Calculated properties

Compound, Symmetry, System, Functional, Interstitial boron binding energy [eV], ΔV_rel(B_i) [Å³], Change in total magnetic moment of the cell on adding one B atom [μ_B]
TiPt6Ga, #123, B interstitial defect, r²SCAN, -0.44, 11.9, 0.00